## Nb4Ta2Si5 (#15), neutral vacancy on the silicon sublattice (next to 5 Nb, 3 Si and 2 Ta), 44-atom supercell, referenced to the pure elements
DFT-PBEsol results
defect formation energy: 2.6 eV

## Zr3N2 (#167)
rSCAN results
DOS within ~0.4 eV of EF: 0.473 states/eV per atom

## CrMo4V4 (#139), (1 1 0) surface plane, 6.4 Å slab
DFT-PBEsol results
DOS within ~0.2 eV of EF: 1.097 states/eV per atom

## Co7Nb (#225), neutral vacancy on the niobium sublattice, Nb-rich case, periodic cell with 32 atoms
DFT-r2SCAN results
defect formation energy: 1.0 eV

## BiMnCuSe3 (#11), (0 1 0) surface plane, 5.9 Å slab
DFT-PBEsol results
remark: not the ground state
net magnetization: 0.6 μ_B/atom

## ordered Cd0.25Hg0.75Te (#160), (11-20) surface plane, 11.5 Å slab
PET-OMat-S (machine-learned potential) results
specific surface energy: 0.1 J/m^2

## Sr2CeIrO6 (P21/c)
HISS results
net magnetization: 0.1 μ_B/atom

## PbSbO2I (#63), (1 0 0) surface plane, 8.6 Å slab
MACE-MPA-0 (machine-learned potential) results
specific surface energy: 0.4 J/m^2